Relaxed structures from a DFT study of the etch step (*Si)2SiBr2 + H2O(g) → (*Si)SiBr2(OH) + *SiH (H2O breaking the Si-Si back bond; once the site has reacted with 1 Br2) on Si(100)-(2×1), with one Br on each dimer atom

They can include metastable forms, forms that only their symmetry keeps from distorting, and reference structures, such as a clean host or a free molecule. Many lattices were held, and may come from another functional. Learned potentials proposed many of the starting structures, and made any amorphous part.

A slab (10 Br, 18 H, 1 O and 56 Si atoms), relaxed in r2SCAN+rVV10 with the first 32 atoms held:
85
Lattice="10.8715 0 0 0 10.8715 0 0 0 27.5" pbc="T T F"
H 0.806 0.806 6.004
H 6.24 0.804 6
H 1.912 1.912 6.004
H 7.349 1.914 6
H 3.524 3.524 6.004
H 8.958 3.522 6
H 4.63 4.63 6.004
H 10.067 4.632 6
H 0.804 6.24 6
H 6.242 6.242 6.004
H 1.914 7.349 6
H 7.348 7.348 6.004
H 3.522 8.958 6
H 8.959 8.959 6.004
H 4.632 10.067 6
H 10.066 10.066 6.004
Si 0 0 6.927
Si 5.436 0 6.927
Si 2.718 2.718 6.927
Si 8.154 2.718 6.927
Si 0 5.436 6.927
Si 5.436 5.436 6.927
Si 2.718 8.154 6.927
Si 8.154 8.154 6.927
Si 4.077 1.359 8.286
Si 9.513 1.359 8.286
Si 1.359 4.077 8.286
Si 6.795 4.077 8.286
Si 4.077 6.795 8.286
Si 9.513 6.795 8.286
Si 1.359 9.513 8.286
Si 6.795 9.513 8.286
Si 8.143 0.016 9.632
Si 5.457 2.699 9.631
Si 2.685 5.455 9.64
Si 0.027 8.125 9.64
Si 5.424 8.156 9.614
Si 2.717 0.005 9.657
Si 10.869 2.741 9.657
Si 8.169 5.414 9.654
Si 4.062 4.064 10.907
Si 6.779 6.797 10.938
Si 9.523 9.51 10.913
Si 1.387 1.417 11.006
Si 6.817 1.375 11.043
Si 4.049 9.459 11
Si 9.535 4.087 11.079
Si 1.336 6.77 11.083
Si 10.84 0.034 12.245
Si 5.357 5.448 12.229
Si 8.198 8.118 12.241
Si 5.449 10.799 12.308
Si 2.779 2.794 12.376
Si 2.711 8.127 12.443
Si 8.168 2.741 12.464
Si 0.015 5.409 12.535
Si 4.105 1.277 13.626
Si 6.727 4.227 13.641
Si 6.866 9.466 13.608
Si 1.281 9.579 13.662
Si 9.563 1.318 13.77
Si 4.065 6.67 13.766
Si 9.461 6.843 13.811
Si 1.475 4.089 13.929
Si 5.891 7.709 14.775
Si 2.268 0.462 14.869
Si 5.491 2.697 14.855
Si 10.313 8.762 14.884
Si 8.582 10.365 14.918
Si 0.547 2.16 14.968
Si 7.566 6.013 14.951
Si 2.436 5.769 15.467
O 2.283 7.636 15.678
H 3.149 7.973 16.048
Br 7.178 2.258 16.233
Br 0.095 5.556 16.16
H 1.574 7.929 16.347
Br 3.956 3.237 16.355
Br 5.205 8.301 16.834
Br 2.856 10.82 16.967
Br 10.854 2.228 17.129
Br 7.727 5.656 17.146
Br 10.828 8.727 17.128
Br 7.992 10.218 17.082
Br 2.985 5.761 17.732

A slab (10 Br, 18 H, 1 O and 56 Si atoms), relaxed in r2SCAN+rVV10 with the first 32 atoms held:
85
Lattice="10.8715 0 0 0 10.8715 0 0 0 27.5" pbc="T T F"
H 0.806 0.806 6.004
H 6.24 0.804 6
H 1.912 1.912 6.004
H 7.349 1.914 6
H 3.524 3.524 6.004
H 8.958 3.522 6
H 4.63 4.63 6.004
H 10.067 4.632 6
H 0.804 6.24 6
H 6.242 6.242 6.004
H 1.914 7.349 6
H 7.348 7.348 6.004
H 3.522 8.958 6
H 8.959 8.959 6.004
H 4.632 10.067 6
H 10.066 10.066 6.004
Si 0 0 6.927
Si 5.436 0 6.927
Si 2.718 2.718 6.927
Si 8.154 2.718 6.927
Si 0 5.436 6.927
Si 5.436 5.436 6.927
Si 2.718 8.154 6.927
Si 8.154 8.154 6.927
Si 4.077 1.359 8.286
Si 9.513 1.359 8.286
Si 1.359 4.077 8.286
Si 6.795 4.077 8.286
Si 4.077 6.795 8.286
Si 9.513 6.795 8.286
Si 1.359 9.513 8.286
Si 6.795 9.513 8.286
Si 8.142 0.016 9.632
Si 5.457 2.698 9.63
Si 2.685 5.455 9.641
Si 0.026 8.125 9.639
Si 5.424 8.157 9.614
Si 2.717 0.006 9.656
Si 10.87 2.741 9.658
Si 8.169 5.414 9.654
Si 4.062 4.063 10.907
Si 6.778 6.796 10.937
Si 9.523 9.51 10.913
Si 1.389 1.417 11.007
Si 6.816 1.376 11.043
Si 4.048 9.46 10.999
Si 9.536 4.087 11.08
Si 1.335 6.77 11.083
Si 10.84 0.034 12.245
Si 5.355 5.448 12.229
Si 8.197 8.117 12.239
Si 5.447 10.8 12.307
Si 2.784 2.791 12.38
Si 2.709 8.129 12.441
Si 8.168 2.743 12.464
Si 0.017 5.408 12.537
Si 4.111 1.276 13.635
Si 6.725 4.229 13.642
Si 6.862 9.464 13.605
Si 1.28 9.58 13.662
Si 9.561 1.317 13.769
Si 4.059 6.67 13.762
Si 9.46 6.844 13.81
Si 1.475 4.081 13.932
Si 5.886 7.708 14.773
Si 2.269 0.46 14.873
Si 5.504 2.694 14.865
Si 10.31 8.763 14.882
Si 8.577 10.363 14.913
Si 0.545 2.154 14.971
Si 7.564 6.017 14.95
Si 2.426 5.768 15.462
O 2.274 7.631 15.68
H 3.141 7.969 16.046
Br 7.223 2.281 16.218
Br 0.086 5.556 16.154
Br 3.984 3.212 16.383
H 1.566 7.924 16.351
Br 5.195 8.297 16.832
Br 2.844 10.808 16.972
Br 10.856 2.228 17.133
Br 7.726 5.67 17.147
Br 10.816 8.725 17.128
Br 7.974 10.218 17.073
Br 2.979 5.743 17.72

A slab (10 Br, 18 H, 1 O and 56 Si atoms), relaxed in r2SCAN+rVV10 with the first 32 atoms held:
85
Lattice="10.8715 0 0 0 10.8715 0 0 0 27.5" pbc="T T F"
H 0.806 0.806 6.004
H 6.24 0.804 6
H 1.912 1.912 6.004
H 7.349 1.914 6
H 3.524 3.524 6.004
H 8.958 3.522 6
H 4.63 4.63 6.004
H 10.067 4.632 6
H 0.804 6.24 6
H 6.242 6.242 6.004
H 1.914 7.349 6
H 7.348 7.348 6.004
H 3.522 8.958 6
H 8.959 8.959 6.004
H 4.632 10.067 6
H 10.066 10.066 6.004
Si 0 0 6.927
Si 5.436 0 6.927
Si 2.718 2.718 6.927
Si 8.154 2.718 6.927
Si 0 5.436 6.927
Si 5.436 5.436 6.927
Si 2.718 8.154 6.927
Si 8.154 8.154 6.927
Si 4.077 1.359 8.286
Si 9.513 1.359 8.286
Si 1.359 4.077 8.286
Si 6.795 4.077 8.286
Si 4.077 6.795 8.286
Si 9.513 6.795 8.286
Si 1.359 9.513 8.286
Si 6.795 9.513 8.286
Si 8.141 0.01 9.639
Si -0.001 2.739 9.649
Si 5.444 2.693 9.631
Si 8.199 5.402 9.647
Si 2.674 5.461 9.642
Si 0.016 8.112 9.637
Si 5.425 8.174 9.624
Si 2.72 0.02 9.659
Si 4.066 4.082 10.902
Si 6.813 6.792 10.894
Si 9.519 9.491 10.919
Si 1.368 1.422 11.007
Si 6.801 1.365 11.043
Si 4.067 9.515 11.018
Si 9.567 4.071 11.094
Si 1.323 6.776 11.095
Si 5.396 5.477 12.175
Si 10.867 10.852 12.244
Si 8.158 8.127 12.253
Si 8.19 2.694 12.429
Si 2.733 2.836 12.367
Si 2.766 8.112 12.388
Si 5.443 10.854 12.399
Si 0.006 5.409 12.596
Si 6.777 4.199 13.566
Si 3.877 6.473 13.625
Si 1.357 9.531 13.649
Si 9.484 1.179 13.731
Si 4.016 1.378 13.657
Si 6.768 9.379 13.683
Si 9.393 6.822 13.82
Si 1.416 4.012 14
Si 5.646 7.562 14.672
Si 5.413 2.839 14.823
Si 10.404 8.681 14.843
Si 2.245 0.463 14.89
Si 0.42 2.025 14.925
Si 7.446 6.004 14.926
Si 8.575 10.205 14.941
Br 6.758 1.804 16.238
Si 1.778 4.864 16.255
O 2.326 6.531 16.325
Br 4.39 4.144 16.374
Br 10.459 5.304 16.421
H 3.267 6.867 16.475
H 1.657 7.244 16.62
Br 4.935 8.111 16.801
Br 3.003 0.28 16.989
Br 0.288 8.632 17.025
Br 10.588 1.887 17.058
Br 7.452 5.612 17.141
Br 8.092 9.95 17.138
Br 2.015 4.273 18.435

A slab (10 Br, 18 H, 1 O and 56 Si atoms), relaxed in r2SCAN+rVV10 with the first 32 atoms held:
85
Lattice="10.8715 0 0 0 10.8715 0 0 0 27.5" pbc="T T F"
H 0.806 0.806 6.004
H 6.24 0.804 6
H 1.912 1.912 6.004
H 7.349 1.914 6
H 3.524 3.524 6.004
H 8.958 3.522 6
H 4.63 4.63 6.004
H 10.067 4.632 6
H 0.804 6.24 6
H 6.242 6.242 6.004
H 1.914 7.349 6
H 7.348 7.348 6.004
H 3.522 8.958 6
H 8.959 8.959 6.004
H 4.632 10.067 6
H 10.066 10.066 6.004
Si 0 0 6.927
Si 5.436 0 6.927
Si 2.718 2.718 6.927
Si 8.154 2.718 6.927
Si 0 5.436 6.927
Si 5.436 5.436 6.927
Si 2.718 8.154 6.927
Si 8.154 8.154 6.927
Si 4.077 1.359 8.286
Si 9.513 1.359 8.286
Si 1.359 4.077 8.286
Si 6.795 4.077 8.286
Si 4.077 6.795 8.286
Si 9.513 6.795 8.286
Si 1.359 9.513 8.286
Si 6.795 9.513 8.286
Si 8.142 0.013 9.645
Si 5.444 2.692 9.638
Si 8.212 5.393 9.626
Si 2.67 5.462 9.643
Si 0.005 8.122 9.646
Si 5.425 8.172 9.613
Si 2.715 0.025 9.659
Si 0.002 2.735 9.655
Si 4.056 4.081 10.906
Si 6.868 6.823 10.851
Si 9.525 9.513 10.944
Si 1.38 1.432 11.026
Si 4.059 9.503 11.003
Si 6.804 1.365 11.057
Si 9.542 4.059 11.087
Si 1.287 6.749 11.093
Si 5.488 5.462 12.079
Si 10.868 0.01 12.279
Si 8.17 8.134 12.27
Si 2.741 2.842 12.403
Si 2.677 8.155 12.359
Si 5.431 10.839 12.382
Si 8.186 2.698 12.465
Si 10.822 5.391 12.593
Si 4.105 6.693 13.459
Si 6.752 4.211 13.584
Si 4.042 1.355 13.664
Si 6.778 9.401 13.678
Si 1.317 9.54 13.695
Si 9.492 1.195 13.793
Si 9.373 6.826 13.855
Si 1.318 3.97 14.001
H 3.397 5.516 14.016
Si 5.426 2.81 14.847
Si 5.713 7.645 14.82
Si 2.274 0.446 14.914
Si 10.394 8.664 14.923
Si 0.441 2.003 15.008
Si 7.424 6.004 14.965
Si 8.576 10.204 14.959
O 2.095 6.782 15.499
Si 1.589 5.309 15.983
Br 6.938 1.941 16.211
H 2.094 7.465 16.192
Br 4.2 3.91 16.333
Br 10.259 5.222 16.35
Br 4.873 8.11 16.827
Br 3.044 0.206 16.99
Br 0.217 8.62 17.077
Br 8.022 9.971 17.13
Br 10.782 1.961 17.182
Br 7.301 5.558 17.164
Br 2.109 5.214 18.185

A slab (10 Br, 18 H, 1 O and 56 Si atoms), relaxed in r2SCAN+rVV10 with the first 32 atoms held:
85
Lattice="10.8715 0 0 0 10.8715 0 0 0 27.5" pbc="T T F"
H 0.806 0.806 6.004
H 6.24 0.804 6
H 1.912 1.912 6.004
H 7.349 1.914 6
H 3.524 3.524 6.004
H 8.958 3.522 6
H 4.63 4.63 6.004
H 10.067 4.632 6
H 0.804 6.24 6
H 6.242 6.242 6.004
H 1.914 7.349 6
H 7.348 7.348 6.004
H 3.522 8.958 6
H 8.959 8.959 6.004
H 4.632 10.067 6
H 10.066 10.066 6.004
Si 0 0 6.927
Si 5.436 0 6.927
Si 2.718 2.718 6.927
Si 8.154 2.718 6.927
Si 0 5.436 6.927
Si 5.436 5.436 6.927
Si 2.718 8.154 6.927
Si 8.154 8.154 6.927
Si 4.077 1.359 8.286
Si 9.513 1.359 8.286
Si 1.359 4.077 8.286
Si 6.795 4.077 8.286
Si 4.077 6.795 8.286
Si 9.513 6.795 8.286
Si 1.359 9.513 8.286
Si 6.795 9.513 8.286
Si 8.146 0.009 9.637
Si 5.464 2.701 9.643
Si 10.844 2.746 9.633
Si 2.688 5.462 9.63
Si 0.03 8.124 9.644
Si 5.428 8.16 9.632
Si 2.735 10.856 9.642
Si 8.15 5.426 9.663
Si 1.35 1.375 10.916
Si 4.075 4.098 10.902
Si 9.519 9.497 10.925
Si 6.771 6.804 10.981
Si 4.088 9.491 11.035
Si 6.818 1.357 11.058
Si 9.512 4.082 11.066
Si 1.355 6.772 11.082
Si 10.86 0.016 12.233
Si 2.719 2.754 12.212
Si 5.329 5.479 12.297
Si 8.192 8.137 12.286
Si 2.736 8.147 12.441
Si 5.486 10.816 12.404
Si 8.17 2.714 12.469
Si 0.002 5.399 12.489
Si 3.995 1.337 13.55
Si 1.304 9.561 13.65
Si 6.724 4.192 13.651
Si 6.9 9.453 13.741
Si 9.583 1.284 13.763
Si 1.453 3.994 13.758
Si 9.481 6.827 13.794
Si 4.051 6.771 13.858
Si 5.275 2.788 14.813
Si 2.279 0.438 14.857
Si 0.572 2.128 14.93
Si 7.615 5.933 14.947
Si 10.423 8.681 14.922
Si 5.962 7.69 14.964
Si 8.711 10.341 14.99
Si 2.533 5.505 15.272
Br 0.338 5.456 16.131
Br 6.481 1.701 16.282
Br 3.867 3.736 16.392
Br 3.085 10.844 16.874
Br 0.239 8.591 17.03
Br 0.109 2.266 17.117
Br 7.9 5.257 17.052
Br 3.138 6.795 17.12
Br 5.957 8.423 17.06
Br 8.569 10.602 17.216
H 1.552 3.753 18.678
H 2.321 5.036 18.956
O 2.375 4.079 19.062

A slab (10 Br, 18 H, 1 O and 56 Si atoms), relaxed in r2SCAN+rVV10 with the first 32 atoms held:
85
Lattice="10.8715 0 0 0 10.8715 0 0 0 27.5" pbc="T T F"
H 0.806 0.806 6.004
H 6.24 0.804 6
H 1.912 1.912 6.004
H 7.349 1.914 6
H 3.524 3.524 6.004
H 8.958 3.522 6
H 4.63 4.63 6.004
H 10.067 4.632 6
H 0.804 6.24 6
H 6.242 6.242 6.004
H 1.914 7.349 6
H 7.348 7.348 6.004
H 3.522 8.958 6
H 8.959 8.959 6.004
H 4.632 10.067 6
H 10.066 10.066 6.004
Si 0 0 6.927
Si 5.436 0 6.927
Si 2.718 2.718 6.927
Si 8.154 2.718 6.927
Si 0 5.436 6.927
Si 5.436 5.436 6.927
Si 2.718 8.154 6.927
Si 8.154 8.154 6.927
Si 4.077 1.359 8.286
Si 9.513 1.359 8.286
Si 1.359 4.077 8.286
Si 6.795 4.077 8.286
Si 4.077 6.795 8.286
Si 9.513 6.795 8.286
Si 1.359 9.513 8.286
Si 6.795 9.513 8.286
Si 8.143 0.008 9.634
Si 5.46 2.701 9.643
Si 10.853 2.746 9.622
Si 2.692 5.462 9.631
Si 0.028 8.128 9.642
Si 5.432 8.154 9.632
Si 2.736 10.855 9.647
Si 8.146 5.428 9.672
Si 1.346 1.378 10.916
Si 4.073 4.094 10.908
Si 9.51 9.494 10.924
Si 6.742 6.787 11.002
Si 4.093 9.48 11.033
Si 6.811 1.349 11.055
Si 9.542 4.09 11.051
Si 1.369 6.792 11.076
Si 10.842 0.029 12.225
Si 2.719 2.749 12.221
Si 5.276 5.48 12.344
Si 8.183 8.127 12.279
Si 8.194 2.712 12.42
Si 5.48 10.799 12.413
Si 0.036 5.415 12.479
Si 2.734 8.166 12.458
Si 3.991 1.328 13.559
Si 6.769 4.185 13.584
Si 1.328 9.637 13.647
Si 9.567 1.296 13.75
Si 1.479 4.014 13.776
Si 9.512 6.84 13.777
Si 6.904 9.436 13.751
Si 4.008 6.821 13.951
Si 5.385 2.736 14.731
Si 2.245 0.535 14.906
Si 0.52 2.19 14.923
Si 7.666 5.896 14.917
Si 10.443 8.72 14.88
Si 6.01 7.623 14.951
Si 8.712 10.339 14.988
Si 2.537 5.482 15.368
O 3.152 8.625 15.529
Br 0.274 5.596 15.997
H 2.371 8.477 16.1
Br 6.569 1.614 16.2
H 3.855 8.806 16.179
Br 4.168 3.841 16.31
Br 2.974 0.416 17.032
Br 7.945 5.205 17.021
Br 0.338 8.672 17.008
Br 10.84 2.428 17.072
Br 5.864 8.23 17.112
Br 8.535 10.46 17.234
Br 2.95 6.27 17.596

A slab (10 Br, 18 H, 1 O and 56 Si atoms), relaxed in r2SCAN+rVV10 with the first 32 atoms held:
85
Lattice="10.8715 0 0 0 10.8715 0 0 0 27.5" pbc="T T F"
H 0.806 0.806 6.004
H 6.24 0.804 6
H 1.912 1.912 6.004
H 7.349 1.914 6
H 3.524 3.524 6.004
H 8.958 3.522 6
H 4.63 4.63 6.004
H 10.067 4.632 6
H 0.804 6.24 6
H 6.242 6.242 6.004
H 1.914 7.349 6
H 7.348 7.348 6.004
H 3.522 8.958 6
H 8.959 8.959 6.004
H 4.632 10.067 6
H 10.066 10.066 6.004
Si 0 0 6.927
Si 5.436 0 6.927
Si 2.718 2.718 6.927
Si 8.154 2.718 6.927
Si 0 5.436 6.927
Si 5.436 5.436 6.927
Si 2.718 8.154 6.927
Si 8.154 8.154 6.927
Si 4.077 1.359 8.286
Si 9.513 1.359 8.286
Si 1.359 4.077 8.286
Si 6.795 4.077 8.286
Si 4.077 6.795 8.286
Si 9.513 6.795 8.286
Si 1.359 9.513 8.286
Si 6.795 9.513 8.286
Si 8.143 0.016 9.632
Si 5.457 2.698 9.63
Si 2.684 5.456 9.64
Si 0.026 8.125 9.64
Si 5.424 8.157 9.614
Si 2.717 0.005 9.658
Si 10.87 2.741 9.656
Si 8.168 5.414 9.654
Si 4.062 4.065 10.906
Si 6.777 6.797 10.937
Si 9.522 9.51 10.914
Si 1.387 1.417 11.006
Si 6.817 1.374 11.043
Si 4.049 9.459 11.002
Si 9.536 4.087 11.076
Si 1.335 6.771 11.083
Si 10.841 0.033 12.246
Si 5.356 5.447 12.229
Si 8.195 8.118 12.241
Si 5.448 10.8 12.31
Si 2.779 2.796 12.376
Si 2.711 8.126 12.445
Si 8.173 2.739 12.461
Si 0.012 5.41 12.532
Si 4.105 1.28 13.627
Si 6.734 4.227 13.634
Si 6.861 9.463 13.611
Si 1.284 9.581 13.664
Si 9.563 1.315 13.771
Si 4.059 6.663 13.767
Si 9.461 6.845 13.812
Si 1.468 4.087 13.927
Si 5.499 2.7 14.849
Si 5.884 7.704 14.776
Si 2.271 0.467 14.872
Si 7.564 6.013 14.947
Si 10.315 8.764 14.881
Si 8.579 10.362 14.919
Si 0.544 2.158 14.97
Si 2.423 5.762 15.467
O 2.28 7.628 15.677
H 3.147 7.96 16.048
Br 0.071 5.558 16.143
Br 7.178 2.244 16.233
Br 3.981 3.288 16.347
H 1.571 7.926 16.346
Br 5.196 8.28 16.84
Br 2.876 10.839 16.968
Br 10.855 2.228 17.132
Br 7.719 5.648 17.141
Br 10.835 8.733 17.125
Br 7.987 10.203 17.081
Br 2.928 5.755 17.746

A slab (10 Br, 18 H, 1 O and 56 Si atoms), relaxed in r2SCAN+rVV10 with the first 32 atoms held:
85
Lattice="10.8715 0 0 0 10.8715 0 0 0 27.5" pbc="T T F"
H 0.806 0.806 6.004
H 6.24 0.804 6
H 1.912 1.912 6.004
H 7.349 1.914 6
H 3.524 3.524 6.004
H 8.958 3.522 6
H 4.63 4.63 6.004
H 10.067 4.632 6
H 0.804 6.24 6
H 6.242 6.242 6.004
H 1.914 7.349 6
H 7.348 7.348 6.004
H 3.522 8.958 6
H 8.959 8.959 6.004
H 4.632 10.067 6
H 10.066 10.066 6.004
Si 0 0 6.927
Si 5.436 0 6.927
Si 2.718 2.718 6.927
Si 8.154 2.718 6.927
Si 0 5.436 6.927
Si 5.436 5.436 6.927
Si 2.718 8.154 6.927
Si 8.154 8.154 6.927
Si 4.077 1.359 8.286
Si 9.513 1.359 8.286
Si 1.359 4.077 8.286
Si 6.795 4.077 8.286
Si 4.077 6.795 8.286
Si 9.513 6.795 8.286
Si 1.359 9.513 8.286
Si 6.795 9.513 8.286
Si 8.147 0.01 9.636
Si 5.465 2.702 9.644
Si 10.846 2.747 9.631
Si 2.688 5.463 9.629
Si 0.028 8.126 9.644
Si 5.431 8.154 9.629
Si 2.735 10.856 9.642
Si 8.147 5.425 9.667
Si 1.352 1.38 10.915
Si 4.077 4.102 10.902
Si 9.517 9.499 10.927
Si 6.764 6.802 10.991
Si 4.092 9.483 11.026
Si 6.823 1.358 11.057
Si 9.515 4.081 11.065
Si 1.351 6.771 11.08
Si 10.856 0.027 12.229
Si 2.728 2.755 12.213
Si 5.315 5.48 12.316
Si 8.192 8.134 12.288
Si 2.734 8.148 12.434
Si 5.495 10.801 12.39
Si 8.176 2.715 12.471
Si 0.003 5.399 12.489
Si 4.006 1.319 13.528
Si 1.311 9.573 13.63
Si 6.729 4.195 13.653
Si 6.9 9.445 13.743
Si 9.585 1.284 13.774
Si 1.452 3.985 13.758
Si 9.482 6.826 13.798
Si 4.027 6.781 13.878
Si 2.29 0.441 14.848
Si 5.318 2.737 14.788
Si 0.577 2.124 14.941
Si 10.444 8.684 14.905
Si 7.604 5.945 14.954
Si 5.942 7.697 14.975
Si 8.721 10.325 14.991
Si 2.51 5.49 15.29
Br 0.304 5.508 16.081
Br 6.558 1.677 16.251
Br 3.883 3.644 16.343
Br 3.125 10.869 16.854
Br 0.36 8.627 16.987
Br 0.183 2.317 17.127
Br 7.893 5.282 17.065
Br 5.852 8.436 17.061
Br 8.595 10.534 17.225
Br 3.144 6.526 17.298
H 3.01 8.635 18.835
O 3.306 9.179 19.575
H 3.137 8.639 20.353

A slab (10 Br, 18 H, 1 O and 56 Si atoms), relaxed in r2SCAN+rVV10 with the first 32 atoms held:
85
Lattice="10.8715 0 0 0 10.8715 0 0 0 27.5" pbc="T T F"
H 0.806 0.806 6.004
H 6.24 0.804 6
H 1.912 1.912 6.004
H 7.349 1.914 6
H 3.524 3.524 6.004
H 8.958 3.522 6
H 4.63 4.63 6.004
H 10.067 4.632 6
H 0.804 6.24 6
H 6.242 6.242 6.004
H 1.914 7.349 6
H 7.348 7.348 6.004
H 3.522 8.958 6
H 8.959 8.959 6.004
H 4.632 10.067 6
H 10.066 10.066 6.004
Si 0 0 6.927
Si 5.436 0 6.927
Si 2.718 2.718 6.927
Si 8.154 2.718 6.927
Si 0 5.436 6.927
Si 5.436 5.436 6.927
Si 2.718 8.154 6.927
Si 8.154 8.154 6.927
Si 4.077 1.359 8.286
Si 9.513 1.359 8.286
Si 1.359 4.077 8.286
Si 6.795 4.077 8.286
Si 4.077 6.795 8.286
Si 9.513 6.795 8.286
Si 1.359 9.513 8.286
Si 6.795 9.513 8.286
Si 8.143 0.013 9.645
Si 5.445 2.692 9.638
Si 8.212 5.393 9.625
Si 2.671 5.461 9.643
Si 0.006 8.121 9.645
Si 5.425 8.172 9.613
Si 2.714 0.024 9.661
Si 0.001 2.736 9.656
Si 6.869 6.822 10.849
Si 4.057 4.081 10.905
Si 9.525 9.513 10.943
Si 1.379 1.432 11.027
Si 4.059 9.502 11.004
Si 6.803 1.365 11.057
Si 9.539 4.058 11.087
Si 1.287 6.748 11.093
Si 5.489 5.462 12.077
Si 10.869 0.009 12.278
Si 8.172 8.132 12.268
Si 2.743 2.842 12.403
Si 2.677 8.153 12.361
Si 5.431 10.837 12.381
Si 8.183 2.697 12.468
Si 10.821 5.39 12.591
Si 4.109 6.692 13.458
Si 6.75 4.213 13.586
Si 4.044 1.354 13.664
Si 6.781 9.401 13.675
Si 1.317 9.541 13.695
Si 9.493 1.194 13.792
Si 9.375 6.826 13.855
Si 1.319 3.973 13.998
H 3.413 5.512 14.026
Si 5.715 7.646 14.818
Si 2.275 0.447 14.915
Si 5.426 2.809 14.85
Si 10.394 8.667 14.924
Si 0.443 2.004 15.007
Si 7.426 6.006 14.965
Si 8.575 10.204 14.96
O 2.084 6.802 15.462
Si 1.591 5.33 15.966
Br 6.947 1.944 16.208
H 2.104 7.484 16.157
Br 4.196 3.897 16.34
Br 10.265 5.221 16.348
Br 4.866 8.109 16.822
Br 3.041 0.206 16.993
Br 0.217 8.623 17.077
Br 8.017 9.972 17.13
Br 10.781 1.961 17.181
Br 7.305 5.559 17.164
Br 2.125 5.266 18.166

A slab (10 Br, 18 H, 1 O and 56 Si atoms), relaxed in r2SCAN+rVV10 with the first 32 atoms held:
85
Lattice="10.8715 0 0 0 10.8715 0 0 0 27.5" pbc="T T F"
H 0.806 0.806 6.004
H 6.24 0.804 6
H 1.912 1.912 6.004
H 7.35 1.914 6
H 3.524 3.524 6.004
H 8.958 3.522 6
H 4.63 4.63 6.004
H 10.067 4.632 6
H 0.804 6.24 6
H 6.242 6.242 6.004
H 7.348 7.348 6.004
H 1.914 7.35 6
H 3.522 8.958 6
H 8.959 8.959 6.004
H 4.632 10.067 6
H 10.066 10.066 6.004
Si 0 0 6.927
Si 5.436 0 6.927
Si 2.718 2.718 6.927
Si 8.154 2.718 6.927
Si 0 5.436 6.927
Si 5.436 5.436 6.927
Si 2.718 8.154 6.927
Si 8.154 8.154 6.927
Si 4.077 1.359 8.286
Si 9.513 1.359 8.286
Si 1.359 4.077 8.286
Si 6.795 4.077 8.286
Si 4.077 6.795 8.286
Si 9.513 6.795 8.286
Si 1.359 9.513 8.286
Si 6.795 9.513 8.286
Si 8.144 0.016 9.642
Si 5.462 2.711 9.644
Si 10.841 2.74 9.625
Si 2.696 5.468 9.639
Si 0.037 8.134 9.642
Si 5.424 8.158 9.648
Si 2.751 10.823 9.625
Si 8.133 5.436 9.665
Si 1.318 1.293 10.855
Si 4.063 4.083 10.919
Si 9.523 9.5 10.922
Si 9.504 4.093 11.042
Si 6.74 6.793 11.017
Si 6.812 1.371 11.061
Si 1.389 6.82 11.086
Si 4.095 9.49 11.068
Si 2.672 2.656 12.106
Si 8.184 8.163 12.273
Si 0.005 10.853 12.262
Si 5.327 5.43 12.369
Si 10.864 5.451 12.415
Si 5.476 10.851 12.43
Si 8.177 2.732 12.457
Si 2.755 8.171 12.525
Si 1.454 4.01 13.549
Si 3.98 1.394 13.564
Si 9.637 1.348 13.728
Si 6.766 4.176 13.703
Si 6.98 9.554 13.734
Si 9.507 6.878 13.752
Si 1.328 9.594 13.771
Si 4.172 6.833 13.929
H 2.651 4.797 13.962
Si 2.247 0.568 14.909
Si 0.584 2.283 14.895
Si 5.245 2.837 14.857
Si 7.696 5.958 14.936
Si 6.104 7.771 14.93
Si 10.404 8.695 14.988
Si 8.779 10.439 15.007
O 2.751 8.368 15.829
Br 0.966 5.67 15.951
Si 2.933 6.755 16.002
Br 6.38 1.522 16.191
Br 3.956 3.86 16.357
H 2.58 8.923 16.609
Br 0.032 2.678 17.014
Br 8.12 5.333 17.029
Br 5.943 8.485 17.033
Br 2.836 0.318 17.069
Br 10.805 8.421 17.187
Br 8.676 10.798 17.227
Br 3.383 6.51 18.186
